At the strained cells' stresses (r2SCAN+rVV10) level, Cs2NaNi3RhTe6 (R-3m, No. 166) (temperature: 300, bands: hse06, carriers: holes, doping: 19) shows a longitudinal modulus M passed to AMSET of 60 GPa.
According to strained cells' stresses (r2SCAN), ordered Hg0.5Zn0.5Se (I-42d, No. 122) has a longitudinal modulus M passed to AMSET of 85 GPa.